Computed values

## tetragonal Ti$_{2}$MoMn$_{3}$ (P4/mmm)
r2SCAN results
Re(ε) at 633 nm: 14
ε$_{2}$ at 633 nm: 30

## monoclinic Mg$_{2}$NiGe$_{2}$ (C2/m)
r2SCAN results
Re(ε) at 633 nm: 5.6
ε$_{2}$ at 633 nm: 19

## orthorhombic NbVMo (Imma)
r2SCAN results
Re(ε) at 633 nm: 6.7
ε$_{2}$ at 633 nm: 40

## tetragonal BaMg$_{2}$PtIn (I4mm)
r2SCAN results
Re(ε) at 633 nm: -8.3
ε$_{2}$ at 633 nm: 10

## monoclinic La$_{4}$PdPt$_{2}$ (C2/m)
r2SCAN results
Re(ε) at 633 nm: -2.9
ε$_{2}$ at 633 nm: 14

## orthorhombic Mg$_{3}$Zn$_{2}$In (Cmmm)
r2SCAN results
Re(ε) at 633 nm: -18
ε$_{2}$ at 633 nm: 12

## cubic PtCd$_{4}$ (Im$\bar{3}$m)
r2SCAN results
Re(ε) at 633 nm: -18
ε$_{2}$ at 633 nm: 29

## orthorhombic Hf$_{3}$NiIr$_{2}$Zn$_{2}$Al (Amm2)
r2SCAN results
Re(ε) at 633 nm: 2.3
ε$_{2}$ at 633 nm: 19

## Mg2Pd3As2 (C2/m)
r2SCAN results
Re(ε) at 633 nm: 0.33
ε$_{2}$ at 633 nm: 14

## V2Ni5Ir2 (P-1)
r2SCAN results
Re(ε) at 633 nm: -0.96
ε$_{2}$ at 633 nm: 42

## La2Rh5Zn2Bi (P4/mbm)
r2SCAN results
Re(ε) at 633 nm: 5.3
ε$_{2}$ at 633 nm: 21

## rhombohedral Sn$_{2}$SbTe (R$\bar{3}$m)
r²SCAN+rVV10 results
Re(ε) at 633 nm: -17
ε$_{2}$ at 633 nm: 30